Calculated properties

Calculations on Ta2Ni (Fmmm) with HSE06 yield a DOS near EF (about ±0.4 eV) of 0.698 states/eV per atom.